Calculated properties

Within PET-OMat-S (machine-learned potential), cubic Hf₆AuSn in Pm3̄ is found to have a bulk elastic modulus of 120 GPa.
Within DFT-PBEsol, rhombohedral potassium azide (KN₃) in R3̄m is found to have a bulk elastic modulus of 19 GPa. Experimentally, KN3 (I4/mcm) has a bulk modulus of 18.6 GPa.
Within PET-OMat-S (machine-learned potential), tetragonal HfAuCu in P4/nmm is found to have a bulk elastic modulus of 140 GPa.
Within DFT-PBEsol, cubic VInF₃ in Pm3̄m is found to have a bulk elastic modulus of 82 GPa.
Within MACE-MPA-0 (machine-learned potential), In3AlSbAs3 in Pm is found to have a bulk elastic modulus of 51 GPa.
trigonal RbMgSbI₆ in P312 was studied in DFT-PBEsol, where its bulk elastic modulus equals 10 GPa.
hcp thallium metal was studied in DFT-PBEsol, where its bulk elastic modulus equals 36 GPa. In experiments on Tl (P63/mmc), the bulk modulus is 35.9 GPa (298 K, isothermal).
tetragonal Cd₂SnSiN₄ in I4̄ was studied in DFT-PBEsol, where its bulk elastic modulus equals 155 GPa.
Within MACE-MPA-0 (machine-learned potential), orthorhombic TaRuZnNi in Pmmm is found to have a bulk elastic modulus of 207 GPa.
NaLiLaScTe4 in P2/m was studied in PET-OMat-S (machine-learned potential), where its bulk elastic modulus equals 29 GPa.
tetragonal TaPt₂Al in P4/mmm was studied in PET-OMat-S (machine-learned potential), where its bulk elastic modulus equals 211 GPa.
Ga3AlInBi3Sb2 in P1 was studied in PET-OMat-S (machine-learned potential), where its bulk elastic modulus equals 37 GPa.
rhombohedral BaCa₃Ge₈ in R32 was studied in PET-MAD-S 1.6 (machine-learned potential), where its bulk elastic modulus equals 52 GPa.
triclinic Cu₂InAlSeS₃ in P1 was studied in PET-OMAD-S+D3(BJ) (machine-learned potential), where its bulk elastic modulus equals 83 GPa.
Within PET-OMAD-S+D3(BJ) (machine-learned potential), Ba3As2Bi in P-62m is found to have a bulk elastic modulus of 35 GPa.
rhombohedral In₃Au₃AlAs₇ in R3m was studied in MACE-MPA-0 (machine-learned potential), where its bulk elastic modulus equals 58 GPa.
cubic LiNbOsSn in F4̄3m was studied in DFT-PBEsol, where its bulk elastic modulus equals 181 GPa.
rhombohedral GeSi₇C₈ in R3m was studied in PET-OMat-S+D3(BJ) (machine-learned potential), where its bulk elastic modulus equals 216 GPa.
cubic Pb₄Se₃S in Pm3̄m was studied in DFT-PBEsol, where its bulk elastic modulus equals 55 GPa.
Within DFT-PBEsol, Ga4Al2Sb3As3 in P-4m2 is found to have a bulk elastic modulus of 59 GPa.
hexagonal LuCuCd in P6₃/mmc was studied in DFT-PBEsol, where its bulk elastic modulus equals 79 GPa.
rhombohedral B₄AlP₃As₂ in R3m was studied in DFT-PBEsol, where its bulk elastic modulus equals 128 GPa.
Ti5Cu in Cmmm was studied in PET-OMAD-S (machine-learned potential) (remark: doubtful: it relaxed to a cell whose proportions differ from the given one's by over 8%), where its bulk elastic modulus equals 108 GPa.
Within DFT-HSE06, hexagonal CaCo₃SnGe in P6̄m2 is found to have a bulk elastic modulus of 121 GPa.